DFT results

DLPNO-CCSD(T)/CBS//B3LYP-D4 plus ωB97M-V/SMD solvation predicts that the aqueous cleavage of the Si-O bond of Si(OH)F2-OSiH3 (a cluster model of SiO2) by F⁻ with NH4⁺ (3 further explicit waters, etchant at 1 mol/L, its parts already together, associative path) (remark: this method missed its lab check; the change with temperature is unreliable) has a log₁₀(k_TST/s⁻¹) per bond (80 °C, [preassociated etchant] = 1 M) of 1.2.